At the HSE06 on r2SCAN geometries level, the metal with the most spin at an O vacancy holding one H (charge 0; with one electron trapped on metals) in amorphous InGaZnO_x (In/Ga/Zn molar ratio 2/1/2) (remark: not checked against measurements; a learned potential made the glass; this method's Ga and In couplings were 30 to 70% too small in two measured radicals; the isotropic part lacks core polarization; such forms are almost never the stable ones; some sites may ionize in a larger cell; some sites have a separate and much higher structure than the next lower charge's) shows a ¹¹⁵In A_iso, averaged over the 8 sites where that atom is In of 4622 MHz, a lowest ¹¹⁵In Fermi contact hyperfine coupling over 8 sites where the metal in question is In of 2023 MHz, a ¹¹⁵In contact hyperfine constant (max over sites where that atom is In, N = 8) of 6997 MHz, a scatter (1σ) of the isotropic ¹¹⁵In hyperfine coupling over 8 sites where that is In of 1883 MHz, an isotropic ¹¹⁵In hyperfine coupling, mean over the 3 sites where it's bonded to 3 O of 5464 MHz and an isotropic ¹¹⁵In hyperfine coupling, mean over the 5 sites where it's bonded to 4 O of 4116 MHz.
At the LAK on r2SCAN geometries level, an In atom (neighbours O at 2.09, 2.10, 2.14, 2.21 and 2.30 Å; nearest metal Ga at 3.13 Å; 2.06 Å from the defect) at an O vacancy (charge +1; the missing O was bonded to 1 In and 2 Ga; nearest metals Ga at 1.6 Å, In at 2.1 Å, Ga at 2.8 Å, In at 3.4 Å and Ga at 3.5 Å) in amorphous In-Ga oxide (In:Ga = 1:1) (remark: not checked against measurements; a learned potential made the glass; the isotropic part lacks core polarization) shows an isotropic ¹¹⁵In HFCC of 758 MHz, a principal hyperfine parameter A_ii of ¹¹⁵In (smallest in magnitude) of 714 MHz, an intermediate-magnitude principal value of the ¹¹⁵In hyperfine tensor of 720 MHz and a principal hyperfine parameter A_ii of ¹¹⁵In (largest in magnitude) of 840 MHz.
According to HSE06 on r2SCAN geometries, an In atom (neighbours O at 2.13, 2.20, 2.23 and 2.27 Å; H at 1.79 Å; nearest metal Ga at 2.97 Å; 1.79 Å from the defect) at an O vacancy with one H 2.7 Å away (charge 0; as H on metal; the missing O was bonded to 1 In, 1 Ga and 2 Zn; the metals nearest to the vacant site are Ga at 1.7 Å, In at 2.0 Å, Zn at 2.8 Å, Zn at 3.0 Å and Zn at 3.0 Å) in amorphous InGaZnO_x (In/Ga/Zn molar ratio 3/1/2) (remark: not checked against measurements; a learned potential made the glass; it may ionize in a larger cell; this method's Ga and In couplings were 30 to 70% too small in two measured radicals; the isotropic part lacks core polarization; this form is never the stable one in HSE06) has an isotropic ¹¹⁵In HFCC of 496 MHz, a principal hyperfine parameter A_ii of ¹¹⁵In (smallest in magnitude) of 427 MHz, an intermediate-magnitude principal value of the ¹¹⁵In hyperfine tensor of 431 MHz and a principal hyperfine parameter A_ii of ¹¹⁵In (largest in magnitude) of 630 MHz.
According to DFT (r2SCAN), an In atom (neighbours O at 2.15, 2.16, 2.18, 2.26, 2.28 and 2.31 Å; nearest metal In at 3.14 Å; 2.4 Å from the defect) at an O vacancy with one H 4.2 Å away (charge 0; as H on metal; the missing O was bonded to 1 In and 2 Ga; the metals nearest to the vacant site are In at 1.9 Å, Zn at 2.0 Å, In at 2.4 Å, In at 2.5 Å and Ga at 3.4 Å) in amorphous In-Ga-Zn oxide (In:Ga:Zn = 4:1:1) (remark: not checked against measurements; a learned potential made the glass; the structure isn't a minimum in HSE06; this method's Ga and In couplings were 30 to 70% too small in two measured radicals; the isotropic part lacks core polarization; this form is never the stable one in HSE06) has an isotropic ¹¹⁵In HFCC of -33.3 MHz, a principal hyperfine parameter A_ii of ¹¹⁵In (smallest in magnitude) of -32.0 MHz, an intermediate-magnitude principal value of the ¹¹⁵In hyperfine tensor of -33.4 MHz and a principal hyperfine parameter A_ii of ¹¹⁵In (largest in magnitude) of -34.4 MHz.
According to HSE06 on r2SCAN geometries, an In atom (neighbours O at 2.02, 2.11, 2.17, 2.17 and 2.39 Å; nearest metal In at 3.14 Å; 4.36 Å from the defect) at an O vacancy with one H 3.4 Å away (charge 0; as H on metal; the missing O was bonded to 3 In and 1 Zn; the metals nearest to the vacant site are Ga at 1.7 Å, In at 1.8 Å, In at 2.3 Å, Zn at 2.9 Å and In at 3.6 Å) in amorphous InGaZnO_x (In/Ga/Zn molar ratio 2/1/1) (remark: not checked against measurements; a learned potential made the glass; this method's Ga and In couplings were 30 to 70% too small in two measured radicals; the isotropic part lacks core polarization; this form is never the stable one in HSE06) has an isotropic ¹¹⁵In HFCC of 115 MHz, a principal hyperfine parameter A_ii of ¹¹⁵In (smallest in magnitude) of 112 MHz, an intermediate-magnitude principal value of the ¹¹⁵In hyperfine tensor of 113 MHz and a principal hyperfine parameter A_ii of ¹¹⁵In (largest in magnitude) of 119 MHz.
According to DFT (r2SCAN), an In atom (neighbours O at 2.11, 2.12, 2.13, 2.18, 2.19 and 2.36 Å; nearest metal Zn at 3.12 Å; 7.28 Å from the defect) at an O vacancy holding one H (charge 0; as H on metal; the missing O was bonded to 1 In, 1 Ga and 1 Zn; nearest metals Ga at 2.1 Å, Zn at 2.2 Å, In at 2.5 Å, Zn at 3.0 Å and Zn at 3.5 Å) in amorphous InGaZnO_x (In/Ga/Zn molar ratio 4/2/3) (remark: not checked against measurements; a learned potential made the glass; it may ionize in a larger cell; this method's Ga and In couplings were 30 to 70% too small in two measured radicals; the isotropic part lacks core polarization; this form is never the stable one in HSE06) has an isotropic ¹¹⁵In HFCC of 62.6 MHz, a principal hyperfine parameter A_ii of ¹¹⁵In (smallest in magnitude) of 61.4 MHz, an intermediate-magnitude principal value of the ¹¹⁵In hyperfine tensor of 61.4 MHz and a principal hyperfine parameter A_ii of ¹¹⁵In (largest in magnitude) of 65.0 MHz.
At the LAK on r2SCAN geometries level, an In atom (neighbours O at 2.12, 2.13, 2.18, 2.25, 2.35 and 2.46 Å; nearest metal Zn at 3.00 Å; 5.98 Å from the defect) at an O vacancy holding one H (charge 0; as H on metal; the missing O was bonded to 2 In and 1 Zn; nearest metals Zn at 1.9 Å, In at 2.1 Å, In at 2.9 Å, In at 3.2 Å and In at 3.4 Å) in amorphous indium zinc oxide with an atomic In:Zn ratio of 1:1 (remark: not checked against measurements; a learned potential made the glass; it may ionize in a larger cell; the isotropic part lacks core polarization; this form is never the stable one in HSE06) shows an isotropic ¹¹⁵In HFCC of 65.0 MHz, a principal hyperfine parameter A_ii of ¹¹⁵In (smallest in magnitude) of 65.0 MHz, an intermediate-magnitude principal value of the ¹¹⁵In hyperfine tensor of 65.0 MHz and a principal hyperfine parameter A_ii of ¹¹⁵In (largest in magnitude) of 66.0 MHz.
According to DFT (r2SCAN), an In atom (neighbours O at 2.09, 2.14, 2.14, 2.18, 2.19 and 2.47 Å; nearest metal In at 3.24 Å; 4.74 Å from the defect) at an O vacancy with one H 3.4 Å away (charge 0; as H on metal; the missing O was bonded to 2 In and 1 Ga; the metals nearest to the vacant site are In at 2.0 Å, In at 2.1 Å, In at 3.4 Å, In at 3.5 Å and In at 3.7 Å) in amorphous indium gallium oxide with an atomic In:Ga ratio of 3:1 (remark: not checked against measurements; a learned potential made the glass; this method's Ga and In couplings were 30 to 70% too small in two measured radicals; the isotropic part lacks core polarization; this form is never the stable one in HSE06) has an isotropic ¹¹⁵In HFCC of 60.5 MHz, a principal hyperfine parameter A_ii of ¹¹⁵In (smallest in magnitude) of 57.3 MHz, an intermediate-magnitude principal value of the ¹¹⁵In hyperfine tensor of 58.1 MHz and a principal hyperfine parameter A_ii of ¹¹⁵In (largest in magnitude) of 66.1 MHz.
According to HSE06 on r2SCAN geometries, an In atom (neighbours O at 2.05, 2.11, 2.15, 2.17, 2.31 and 2.59 Å; nearest metal Zn at 3.06 Å; 5.27 Å from the defect) at an O vacancy holding one H (charge 0; as H on metal; the missing O was bonded to 1 In, 1 Ga and 1 Zn; nearest metals Ga at 1.9 Å, Zn at 1.9 Å, In at 2.5 Å, Ga at 2.6 Å and In at 2.9 Å) in amorphous InGaZnO4 (remark: not checked against measurements; a learned potential made the glass; it may ionize in a larger cell; this method's Ga and In couplings were 30 to 70% too small in two measured radicals; the isotropic part lacks core polarization; this form is never the stable one in HSE06) has an isotropic ¹¹⁵In HFCC of 113 MHz, a principal hyperfine parameter A_ii of ¹¹⁵In (smallest in magnitude) of 110 MHz, an intermediate-magnitude principal value of the ¹¹⁵In hyperfine tensor of 110 MHz and a principal hyperfine parameter A_ii of ¹¹⁵In (largest in magnitude) of 118 MHz.
At the HSE06 on r2SCAN geometries level, an In atom (neighbours O at 2.12, 2.15, 2.16, 2.20, 2.22 and 2.26 Å; nearest metal Ga at 3.09 Å; 4.85 Å from the defect) at an O vacancy holding one H (charge 0; as H on metal; the missing O was bonded to 1 In and 2 Ga; nearest metals Ga at 1.9 Å, In at 2.2 Å, Ga at 2.3 Å, Ga at 3.1 Å and Ga at 3.5 Å) in amorphous In-Ga oxide (In:Ga = 1:5) (remark: not checked against measurements; a learned potential made the glass; this method's Ga and In couplings were 30 to 70% too small in two measured radicals; the isotropic part lacks core polarization; this form is never the stable one in HSE06) shows an isotropic ¹¹⁵In HFCC of 81.2 MHz, a principal hyperfine parameter A_ii of ¹¹⁵In (smallest in magnitude) of 78.9 MHz, an intermediate-magnitude principal value of the ¹¹⁵In hyperfine tensor of 79.2 MHz and a principal hyperfine parameter A_ii of ¹¹⁵In (largest in magnitude) of 85.5 MHz.
At the DFT (r2SCAN) level, the metal with the most spin at an O vacancy holding one H (charge 0; with one electron trapped on metals) in amorphous In-Ga-Zn oxide (In:Ga:Zn = 1:2:1) (remark: not checked against measurements; a learned potential made the glass; this method's Ga and In couplings were 30 to 70% too small in two measured radicals; the isotropic part lacks core polarization; such forms are almost never the stable ones; some sites may ionize in a larger cell) shows a ¹¹⁵In A_iso, averaged over the 10 sites where that atom is In of 4690 MHz, a lowest ¹¹⁵In Fermi contact hyperfine coupling over 10 sites where the metal in question is In of 2163 MHz, a ¹¹⁵In contact hyperfine constant (max over sites where that atom is In, N = 10) of 8107 MHz and a scatter (1σ) of the isotropic ¹¹⁵In hyperfine coupling over 10 sites where that is In of 2224 MHz.
According to DFT (r2SCAN), an In atom (neighbours O at 2.05, 2.18, 2.18, 2.18 and 2.41 Å; nearest metal Zn at 3.18 Å; 6.72 Å from the defect) at an O vacancy holding one H (charge 0; as H on metal; the missing O was bonded to 3 In; nearest metals In at 2.1 Å, In at 2.1 Å, In at 2.2 Å, In at 3.1 Å and Zn at 3.5 Å) in amorphous indium zinc oxide with an atomic In:Zn ratio of 5:1 (remark: not checked against measurements; a learned potential made the glass; the structure isn't a minimum in HSE06; it may ionize in a larger cell; this method's Ga and In couplings were 30 to 70% too small in two measured radicals; the isotropic part lacks core polarization; this form is never the stable one in HSE06) has an isotropic ¹¹⁵In HFCC of 164 MHz, a principal hyperfine parameter A_ii of ¹¹⁵In (smallest in magnitude) of 161 MHz, an intermediate-magnitude principal value of the ¹¹⁵In hyperfine tensor of 161 MHz and a principal hyperfine parameter A_ii of ¹¹⁵In (largest in magnitude) of 168 MHz.